First-principles data

WTaCuAl<sub>5</sub> (P4/mmm, No. 123); MACE-MPA-0 (machine-learned potential); K<sub>0</sub> 168 GPa
ScAlN<sub>2</sub> (P4/nmm, No. 129), +1.6% (001) biaxial strain; PBEsol; K<sub>0</sub> 203 GPa
HfNbN2 (P-6m2); r²SCAN; K<sub>0</sub> 300 GPa
Sn2SiO4 (Fd-3m); PBEsol; K<sub>0</sub> 132 GPa
rock-salt ZnTe (Fm-3m, No. 225); PBEsol; K<sub>0</sub> 65 GPa; vs observed: ZnTe (zincblende, F-43m): bulk modulus = 51 GPa
antiperovskite Sc<sub>3</sub>SnC; PBEsol; K<sub>0</sub> 109 GPa
rock-salt SrO (Fm-3m, No. 225); PBEsol+D3(BJ); K<sub>0</sub> 102 GPa; vs observed: bulk modulus = 89 GPa
MgZnO2 (P-6m2); PBEsol; K<sub>0</sub> 144 GPa
SnGeO4 (I41/a); PBEsol; K<sub>0</sub> 190 GPa
cubic NiP<sub>2</sub>; PET-OMAD-S (machine-learned potential); K<sub>0</sub> 165 GPa
TaHf2C3 (P-3m1); PET-OMat-S (machine-learned potential); K<sub>0</sub> 255 GPa
TiTaMo2 (P4mm); EAM (force field); K<sub>0</sub> 199 GPa